HSE06 on r²SCAN+rVV10 geometries predicts that a freestanding ZrO₂ membrane with (001) faces and 2 cation layers, derived from the polar oIII polymorph (Pca2_1) (polar c axis, 27 Å² surface cell with 2 H₂O adsorbed per face and 1 H⁺ moved from the P+ face to the P− face) (remark: not checked against measurements; sensitive to the arrangement of H; the k-mesh can miss a band edge) has an EA (bulk band edge, positive polar face) of 1.47 eV and a depth of the bulk conduction band minimum below the vacuum level of the negative polar face of 1.08 eV. HSE06 on r²SCAN+rVV10 geometries predicts that a free-standing (111) slab of monoclinic (P21/c) HfO₂ with 2 cation layers (each surface carrying 4 added H₂O per 49 Å²) (remark: not checked against measurements; sensitive to the arrangement of H; the k-mesh can miss a band edge) has an electron affinity (EA) based on the bulk conduction band edge, averaged over the top and bottom surfaces of 1.46 eV. one-shot HSE06 on r²SCAN+rVV10 orbitals and geometries gives a free-standing (001) film of 6 cation layers cut from polar orthorhombic (Pca21) Hf0.5Zr0.5O2 (polar axis c, Hf and Zr in alternate planes, 1×2 cell, with 3 × (F⁻ added on the positive face and O replaced by F on the negative face) per 53 Å² cell) (remark: not checked against measurements; it may have no barrier to the lower form; only metastable; the k-mesh can miss a band edge) an EA (bulk band edge, positive polar face) of 2.60 eV and a depth of the bulk conduction band minimum below the vacuum level of the negative polar face of 2.75 eV.